DFT results

Crystal & Symmetry & Method & Result \\
\hline
RbDyCdBr6 & P-31c & r2SCAN+rVV10 & electron mass (in the ab plane) 0.63 m_e; electron mass (along c) 5.0 m_e \\
LiPrGe$_{2}$ & Pnma & DFT-r2SCAN & electrons per atom (filled shells, Pr 5d) 2.2; band centre from the Fermi level (filled shells, Pr 5d) -2.43 eV; electrons per atom (filled shells, Ge 4s) 1.4; band centre from the Fermi level (filled shells, Ge 4s) -8.81 eV; electrons per atom (filled shells, Ge 4p) 3.0; band centre from the Fermi level (filled shells, Ge 4p) -2.86 eV \\
Sr$_{2}$Ir$_{3}$PdSn$_{4}$ & P-4m2 & DFT-r2SCAN & colour CIELAB (L*) 79; colour CIELAB (a*) -1; colour CIELAB (b*) 10; colour CIELAB (C*) 10 \\
kröhnkite-type Na$_{2}$Cd(SeO$_{4}$)$_{2}$·2H$_{2}$O & - & r2SCAN shifted to the HSE06 gap & refractive index at long wavelengths 1.65; electronic permittivity 2.72; refractive index at 589 nm 1.67; birefringence at long wavelengths 0.027; birefringence at 589 nm 0.027; Abbe number 52 \\